Calculated properties

With PET-OMat-S (machine-learned potential), we obtain for Ru11Ni (P-6m2) a lowest optical phonon frequency at Γ (imaginary shown as negative) of 41.69 cm-1.
Calculations on ZrTiO4 (I-4m2) (-2% biaxial strain in the (001) plane) with GGA-PBEsol (remark: doubtful) yield a lowest optical phonon frequency at Γ (imaginary shown as negative) of 27.22 cm-1.
With GGA-PBEsol, we obtain for Cd$_4$S$_3$Te (P3m1) a lowest optical phonon frequency at Γ (imaginary shown as negative) of 23.19 cm-1.
Calculations on BiPTe$_2$ (P3m1) with MACE-MPA-0+D3(BJ) (machine-learned potential) yield a lowest optical phonon frequency at Γ (imaginary shown as negative) of 21.61 cm-1.
Calculations on cubic La2O3 (Ia-3) with r²SCAN yield a lowest optical phonon frequency at Γ (imaginary shown as negative) of 75.56 cm-1, a relative permittivity ε$_r$ (electronic contribution, averaged over directions) of 3.991, a direction-averaged n(0) of 1.998 and a birefringence (n$_e$ − n$_o$) of 0.000. Experiment gives La2O3 (P-3m1) an electronic permittivity of 4 (refractive index squared). Experiment gives La2O3 (phase not stated) a refractive index of 1.88 (at 525 nm, approximate, for 500-550 nm).
Calculations on copper(II) oxide (P4$_2$/mmc) with GGA-PBE yield a lowest optical phonon frequency at Γ (imaginary shown as negative) of 175.7 cm-1.
Calculations on GeSi$_7$ (P$\bar{4}$m2) (biaxially strained by -1% in the (001) plane) with GFN1-xTB (tight binding) yield a lowest optical phonon frequency at Γ (imaginary shown as negative) of 87.19 cm-1.
Calculations on niobium phosphide (I4$_1$md) with PET-MAD-S 1.6+D3(BJ) (machine-learned potential) yield a lowest optical phonon frequency at Γ (imaginary shown as negative) of 180.9 cm-1.